Simulation summary

hexagonal MoP2V (P-6m2) | DFT (LDA) (remark: doubtful: it includes the strain energy of another functional's geometry) | formation enthalpy -0.55 eV/atom